DFT results

the reaction Ru(PhEt)(chd)* + O* → Ru(cyclo[CH2CHCHCHCHCH])(PhEt)* + OH* on Ru(10-15), PhEt: ethylbenzene, chd: 1,3-cyclohexadiene | harmonic transition-state theory on RPBE//rev-vdW-DF2 (remark: the barrier may be far too high, as the path may not begin at the reactant's lowest pose) | log10 of the backward rate constant in s⁻¹ (300 °C, per site at unit coverages): 0.5
4H-SiC (P63mc), N on C's site next to a vacancy of C, 4H polytype, charge +1, on the C site with 4 Si at 1.89 Å and the C site with 4 Si at 1.88 to 1.90 Å | DFT-r2SCAN (remark: such values missed their lab check) | initial-state C 1s binding-energy shift from the perfect crystal (mean over 2 atoms 2.5 Å from the defect's centre): 0.95 eV | initial-state C 1s binding-energy shift from the perfect crystal (one atom 4.0 Å from the defect's centre, the 3rd highest in value of 3 sorts there): 0.38 eV | initial-state C 1s binding-energy shift from the perfect crystal (one atom 4.0 Å from the defect's centre, the 2nd highest in value of 3 sorts there): 0.49 eV | initial-state C 1s binding-energy shift from the perfect crystal (mean over 2 atoms 4.0 Å from the defect's centre, the highest in value of 3 sorts there): 0.72 eV | initial-state C 1s binding-energy shift from the perfect crystal (mean over 2 atoms 4.4 Å from the defect's centre): 0.43 eV
wurtzite GaN (P6<sub>3</sub>mc, No. 186), B-vacancy pair (B<sub>Ga</sub>–V<sub>Ga</sub>), charge 0, spin 3/2, about C1 symmetry, nucleus: Ga with 4 N at 1.92 to 1.99 Å, 3.62 Å from the atom with the most spin | DFT-HSE06 (remark: the isotropic part lacks core polarization) | isotropic ⁶⁹Ga hyperfine coupling a: -34.8 MHz | axial ⁶⁹Ga hyperfine coupling b (A∥ = a + 2b): 0.28 MHz
Br adsorbed on clean Cu(110), coverage 11.2 nm⁻², reaction Br(g) → Br(surface), in-plane supercell area: 0.72 nm2 | RPBE//r2SCAN+rVV10 (remark: r2SCAN+rVV10 missed its lab check; a rebuilt layer, which a real surface needn't reach) | mean reaction energy (from zero up to this coverage): -2.15 eV
a-HfO<sub>2</sub> (6.7 OH/nm²), reaction O-H* + Hf(MeCp)2Me(OMe) → O-Hf(MeCp)2Me* + MeOH (Hf(MeCp)2Me(OMe) = methoxo(methyl)bis(methylcyclopentadienyl)hafnium) at a full inhibitor layer of acetylacetone (enol) (bound by Hacac + OH* → C5H7O2* + H2O; 3.3 per nm²), less one molecule per cell,, 1.19 nm² slab cell, gas phase at 10 Pa | transition-state theory on optB88-vdW//r2SCAN+rVV10 (remark: not checked against measurements; a spectator ligand has slipped on or left its metal; a surface atom is drawn up, over an unknown barrier; one patch of a glass that a learned potential made; with estimated vibrations) | log10 of the net rate per site in s⁻¹, ignoring competing reactions (150 °C): -17.8 | log10 of the net rate per site in s⁻¹, ignoring competing reactions (250 °C): -15.2 | log10 of the net rate per site in s⁻¹, ignoring competing reactions (350 °C): -13.4
monoclinic Ga<sub>2</sub>O<sub>3</sub>, interstitial C atom (C<sub>i</sub>), total spin moment of 1 μB in the +3 charge state and 0 μB in the +2 charge state, with a metastable structure in the +3 charge state | HISS (remark: one charge is never the lowest (negative U); one vibration describes it poorly; such values missed their lab check) | Huang Rhys factor (charge +3, from the geometry of charge +2): 54 | effective phonon energy (charge +3, along the +3/+2 configuration coordinate): 33 meV | Huang Rhys factor (charge +2, from the geometry of charge +3): 56 | effective phonon energy (charge +2, along the +3/+2 configuration coordinate): 46 meV
cyclo[CH2CH2CH2CH2CH] adsorbed on Sc/Si-terminated ScSi(010) (axes c < a < b) | optB88-vdW//rev-vdW-DF2 (remark: the same calculation in rev-vdW-DF2 missed its lab check; the program warned about an electronic state) | formation energy (against CH4(g) and H2(g)): 3.12 eV
Ge (P6<sub>3</sub>/mmc, No. 194), slip on (10-10) with slip vector [0001], interplanar spacing 2.31 Å at the slip plane | HSE06 on r2SCAN geometries (remark: not checked against measurements; the cell has little or no gap) | unstable stacking fault energy (relaxed only along the normal): 1338 mJ/m²
bulk In<sub>2</sub>O<sub>3</sub> crystal (Ia-3), etch reaction 1/2 In2O3(s) + 3 Hacac(g) → In(acac)3(g) + 1.5 H2O(g) | RPBE//r2SCAN+rVV10 (remark: only r2SCAN+rVV10 has a lab check's verdict) | overall reaction energy per atom removed: -0.19 eV
zinc-blende GaP (F-43m), C on Ga's site, charge +1, no free-carrier scattering, 1e20 defects/cm³ | HSE06 (partly with r2SCAN force constants) + T-matrix and Boltzmann transport (remark: the same calculation in r2SCAN missed its lab check on dopants that give free carriers; the defect's scattering is probably a little low) | lattice thermal conductivity at 300 K (free paths limited by boundaries to 20 nm): 6.57 W/(m K) | lattice thermal conductivity at 300 K (free paths limited by boundaries to 100 nm): 15.1 W/(m K) | lattice thermal conductivity at 300 K (free paths limited by boundaries to 1000 nm): 34.2 W/(m K)
gas-phase oxidative addition of H<sub>2</sub>O to Co(CO)<sub>2</sub>(NO) to form CoH(OH)(CO)<sub>2</sub>(NO) | ωB97X-D3(BJ) (remark: spin-contaminated) | Hirshfeld charge on the Co in the product: 0.06 e
low-density a-InGaZnO<sub>4</sub> (ρ = 5.53 g/cm³), O atom (bonded to 4 In; 3.64 Å from the defect) at interstitial H (charge +1; as a hydroxyl; nearest metals Ga at 2.4 Å, Ga at 2.5 Å, In at 2.7 Å, Ga at 2.8 Å and In at 3.5 Å) | DFT-r2SCAN (remark: not checked against measurements; a learned potential made the glass; without the cell's charged background, about 0.2 eV higher per unit of positive charge; with the core hole its sign may differ) | initial-state O 1s binding-energy shift (relative to its element's mean in the defect-free film): 0.16 eV | initial-state O 1s binding-energy shift (relative to the same atom without the defect): 0.10 eV